Crystal	Space group	Case	Theory	Remark	Result	measured
indium(II) sulfide	Pnma, no. 62	-	GGA-PBEsol	-	density of states within about 0.2 eV of the Fermi level 0.217 states/eV per atom; energy relative to the Pnnm structure 94.14 meV/atom	-
ordered Si0.5Sn0.5	Pm, no. 6	-	GGA-PBEsol	-	volume 26.7 Å³ per atom	-
PbGeSi4N8	Pm, no. 6	-	PET-OMat-S (machine-learned potential)	-	shear modulus (Hill average) 74.40 GPa; Young's modulus (Hill average) 192.2 GPa; Poisson's ratio (Hill average) 0.292; longitudinal speed of sound in a polycrystal 7.148 km/s; transverse speed of sound in a polycrystal 3.874 km/s; elastic Debye temperature 561.1 K	-
SnAg2Mn	Fm-3m, no. 225	-	SevenNet-l3i5 (machine-learned potential)	-	volume 18.8 Å³ per atom	-
tetragonal tungstia	P4/nmm, no. 129	[001] axis strained uniaxially by +2.25%	PW91	doubtful	hole mass (harmonic mean over directions) 1.659 m_e	-
InCu2ScO4	C2/m, no. 12	+2% isotropic strain within the (010) plane	GGA-PBEsol	-	volume 13.5 Å³ per atom	-
AlGaNP	P3m1, no. 156	-	PET-OMAD-S (machine-learned potential)	-	volume 15.0 Å³ per atom	-
SnZrHfSe6	P3m1, no. 156	-	LAK	-	hole mass (harmonic mean over directions) 0.327 m_e	-
ordered Sn0.1Si0.9	I-4m2, no. 119	-	LAK	-	energy of formation 0.08 eV per atom	-
Ta2VC3	Immm	+2.4% biaxial strain in the (001) plane	DFT-LDA	-	density of states within about 0.2 eV of the Fermi level 0.481 states/eV per atom	-
Hg2Zn2SeTe3	Pmm2, no. 25	-	Stillinger-Weber (force field)	-	bulk modulus 50 GPa	-
Al2Ga3As3Sb2	I-4m2, no. 119	under 1.5 GPa pressure	MS2	-	calculated smallest direct gap 0.650 eV	-
Hg2Pd2Y3Li	R-3m, no. 166	-	GGA-PBEsol	-	density of states within about 0.2 eV of the Fermi level 0.778 states/eV per atom	-
AuCu2Ag	P3m1, no. 156	-2.4% isotropic strain within the (10-10) plane	GGA-PBEsol	-	density of states within about 0.2 eV of the Fermi level 0.290 states/eV per atom; mean Fermi velocity 11.18 10⁵ m/s	-
FeNi	P4/nmm, no. 129	-2% isotropic strain within the (110) plane	r²SCAN	-	net moment 1.70 μB per atom	unstrained Fe0.5Ni0.5 (alloy, Fm-3m): saturation moment per atom = 1.56 μB (single crystal, 300 K, disordered, volume magnetization)
Pd2NiZn	Pmm2	-	SevenNet-0 (machine-learned potential)	-	lowest optical phonon at the zone centre (negative if imaginary) 76.83 cm⁻¹	-
CaF2-type cobalt disilicide	-	+2% biaxial strain parallel to (001), zero out-of-plane strain	GFN1-xTB (tight binding)	-	energy relative to the unstrained cell 11.66 meV/atom; mean in-plane stress, positive in tension 6.434 GPa	-
SiSSe	P3m1, no. 156	-	PBE+D3(BJ)	-	energy of formation -0.51 eV per atom	-
Ga3O4Cl	P4/mmm, no. 123	-	GGA-PBEsol	-	energy of formation -1.34 eV per atom	-
InGaO3	Cm	+3.6% biaxial strain in the (001) plane	GLLB-SC	-	hole mass (harmonic mean over directions) 1.018 m_e	-
Mg2GeSiO6	R3, no. 146	-	GGA-PBEsol	-	elastic constant C13 79.80 GPa; elastic constant C33 313.6 GPa; elastic constant C44 91.53 GPa; Poisson's ratio (Hill average) 0.253; longitudinal speed of sound in a polycrystal 8.728 km/s; transverse speed of sound in a polycrystal 5.016 km/s	-
MoWTe4	C2/m	-0.5% uniaxial strain along [010]	rVV10	doubtful	hole mass (harmonic mean over directions) 1.471 m_e	-
Ti2CaSrO6	P4/mmm, no. 123	-	GGA-PBEsol	-	calculated smallest direct gap 2.156 eV	-
WTaS3Te	P3m1, no. 156	-	optB88-vdW	-	density of states within about 0.2 eV of the Fermi level 0.435 states/eV per atom	-